Mg4LaY (F-43m); DFT-r2SCAN; unit cell dimension a 8.669 Å; volumetric mass density 3.314 g cm⁻³; average nearest-neighbour interatomic distance 3.236 Å
CaZrIr2 (P4/mmm); DFT-r2SCAN; unit cell dimension a 3.240 Å; lattice parameter c 7.168 Å; volumetric mass density 11.38 g cm⁻³; average nearest-neighbour interatomic distance 2.844 Å
In4Ga3P3As4 (R3m), [0001] axis strained uniaxially by +1.5%; DFT-r2SCAN; unit cell dimension a 4.110 Å; lattice parameter c 72.02 Å; volumetric mass density 5.018 g cm⁻³; average nearest-neighbour interatomic distance 2.492 Å; minimum distance from As to its nearest neighbors 2.463 Å; longest As bond length in the first coordination shell 2.668 Å
defect chalcopyrite zinc indium telluride; DFT-PBEsol; unit cell dimension a 6.104 Å; lattice parameter c 12.31 Å; volumetric mass density 5.832 g cm⁻³; average nearest-neighbour interatomic distance 2.696 Å; mean interatomic distance between indium and its 4 nearest neighbouring atoms 2.810 Å [measured: a = 6.122, c = 12.24 Å (defect chalcopyrite, 298 K), density 5.83 g/cm³ (defect chalcopyrite)]